Calculated properties

According to r2SCAN with HSE06 band edges, nitrogen on the oxygen site (NO) in trigonal LiNbO3 has a ZPL of the conduction-band-to-defect transition (initial charge state 0) of 3.01 eV, a reorganization energy for electron capture by the q = 0 defect of 1.06 eV, a mean phonon energy E_ph for capture of an electron by the 0 charge state of 65 meV, a S (Huang–Rhys, lower bound) for e⁻ capture at q = 0 of 16.3, a classical NMP barrier (e⁻ capture, initial charge state 0) of 0.90 eV and a PL peak position for radiative electron capture by the 0 charge state of 1.95 eV.
According to r2SCAN with HSE06 band edges, chromium on the zirconium site (CrZr) in B6O18Sr7Zr (R-3, #148) has a full width at half maximum of the emission band at 300 K for electron capture at charge 0 of 0.75 eV.
At the r2SCAN+U level, ClCsMn2O7V2(1 0 0) surface (Pma2, #28) (top layer a half layer of Mn2Cl, then O) shows a mean surface energy γ of 0.78 J m-2 and an average tensile surface stress (τ_11 + τ_22)/2 of -0.1 N/m.
According to PBE0, phosphorus on the silicon site complexed with boron on the silicon site (PSi–BSi) in β-N4Si3 (P6_3/m, #176) has a (+/0) defect level above the top of the valence band of 0.68 eV and a (0/2-) defect level above the top of the valence band of 4.81 eV.
At the r2SCAN with HSE06 band edges level, carbon on the oxygen site (CO) in La2O8S2Ta3 (Pnnm, #58) (site 4g at 0.13 0.55 0) (remark: further charges may be stable) shows a full width at half maximum of the emission band at 300 K for electron capture at charge -1 of 0.40 eV.
At the r2SCAN+rVV10 with HSE06 band edges level, fluorine on the oxygen site (FO) in I2OTa (C2/m, #12) shows a (+/0) defect level above the top of the valence band of 1.63 eV and a (+/0) defect level below the bottom of the conduction band of 0.05 eV.
According to r2SCAN with HSE06 band edges, fluorine on the oxygen site (FO) in Mo4O15Y2 (P2_1/c, #14) (site 4e at 0.28 0.65 0.08) has an unpaired-spin count for q = +1 of 0.00 and an unpaired-spin count for q = 0 of 1.
According to r²SCAN, Cu3Sr2(0 1 0) surface (Cmcm, #63) (top layer Sr, then Cu) has a surface relaxation Δz of the outer Sr atoms (relative to the slab center, outward positive) of 0.02 Å.